When K3Eu(AsO4)2 in P21/m is calculated with DFT-r2SCAN, the mean atoms-in-molecules (AIM) basin volume for K is 18.9 Å3, the mean atoms-in-molecules (AIM) basin volume for Eu is 15.1 Å3, the mean atoms-in-molecules (AIM) basin volume for As is 7.6 Å3 and the mean atoms-in-molecules (AIM) basin volume for O is 16.3 Å3.
When C10H8N2O4S in P-1 is calculated with r2SCAN+rVV10, the mean atoms-in-molecules (AIM) basin volume for C is 9.7 Å3, the mean atoms-in-molecules (AIM) basin volume for H is 5.2 Å3, the mean atoms-in-molecules (AIM) basin volume for O is 16.9 Å3, the mean atoms-in-molecules (AIM) basin volume for N is 9.7 Å3 and the mean atoms-in-molecules (AIM) basin volume for S is 23.8 Å3.